DFT (r2SCAN) run on WTi [Cmmm, No. 65], (100) facet, 7.9 Å film finished: nearest-neighbor distance averaged over all atoms = 2.644 Å, distance between the top and bottom atomic planes of the slab = 6.226 Å, minimum nearest-neighbour distance = 2.587 Å
DFT (PBEsol) run on Cu3TaSe4 [P-43m], S substituting for Se, 1 in 16 finished: length of lattice vector a = 5.584 Å, average bond length at the dopant site (4 nearest neighbors) = 2.310 Å, change in average atomic volume = -0.533 %
DFT (PBEsol) run on AgCaP [P-62m, No. 189], (10-10) facet, 18.0 Å film finished: theoretical bandgap = 0.0 eV
r2SCAN+D3(BJ) run on SbBr3 [R-3, No. 148], two-dimensional crystal, 3 layers finished: cleavage energy = 0.2 J m-2
DFT (LDA) run on CdMgAlGa3O8 [R3m] finished: formation energy per atom = -2.5 eV atom⁻¹
PET-OMat-S (machine-learned potential) run on Al8GaInP10 [Pm, No. 6] finished: bulk modulus = 79 GPa
PBE+D3(BJ) run on beta-GaSe, cadmium substitutional on gallium (Cd_Ga), 1 in 16 (remark: doubtful: the moment doesn't fit the electron count, so bands are partly filled on this k-mesh) finished: total spin moment per cell = 0.555 Bohr magnetons, largest atomic spin magnetic moment = 0.025 Bohr magnetons
DFT (PBEsol) run on CuCo [P-3m1, No. 164], (10-10) facet, 8.6 Å film finished: nearest-neighbor distance averaged over all atoms = 2.415 Å, distance between the top and bottom atomic planes of the slab = 7.085 Å, minimum nearest-neighbour distance = 2.350 Å
HSE06@PBE run on SrCl2 [Pnnm], (100) surface, 16.5 Å film finished: E_vac − E_CBM = 2.1 eV
PET-OMAD-S (machine-learned potential) run on ordered ZnS0.8Se0.2 [Cm, No. 8], (010) facet, 5.7 Å film finished: γ_surf = 0.5 J m-2
SevenNet-0 (machine-learned potential) run on Ni3Pd [Pmmm, No. 47] (remark: without LO-TO splitting) finished: highest optical phonon frequency at Γ = 267 cm^-1
PBE+D3(BJ) run on ZnSb2O6 [P42/mnm], (001) surface, 14.0 Å film finished: E_vac − E_CBM = 6.2 eV
DFT (PBEsol) run on RuHfSr2O6 [I4/m, No. 87] (remark: without LO-TO splitting) finished: highest optical phonon frequency at Γ = 814 cm^-1
DFT (PBE) run on MoPO5 [P4/n, No. 85] finished: largest atomic spin magnetic moment = 0.952 Bohr magnetons
DFT (PBE) run on Co2PtSi6 [Immm, No. 71], (001) facet, 17.3 Å film finished: theoretical bandgap = 0.0 eV
PBE0@PBE run on orthorhombic CaF2, (001) facet, 10.4 Å film finished: E_vac − E_CBM = 0.7 eV